We ran revTPSS on NbCrN [P4/nmm, #129] (+1.6% biaxial strain in the (100) plane, other dimensions held) and found that its density of states within about 0.2 eV of the Fermi energy is 0.380 states/eV per atom.

When W [Cccm, #66] is calculated with HSE06, the density of states within about 0.2 eV of the Fermi energy is 0.723 states/eV per atom.

We ran PBEsol on Hf4Mo [R-3m, #166] and found that its density of states within about 0.2 eV of the Fermi energy is 0.876 states/eV per atom, its modulus of rigidity (Hill average) is 50.40 GPa, its polycrystalline Young's modulus (Hill) is 133.7 GPa, its c11 is 198.4 GPa, its c12 is 91.21 GPa and its c13 is 84.52 GPa.

When LaPt [P63/mmc] is calculated with HISS, the density of states within about 0.2 eV of the Fermi energy is 0.456 states/eV per atom, the ⟨vF⟩ is 6.733 10⁵ m/s, the modulus of rigidity (Hill average) is 22.47 GPa, the polycrystalline Young's modulus (Hill) is 62.11 GPa, the c11 is 121.6 GPa and the c12 is 87.51 GPa.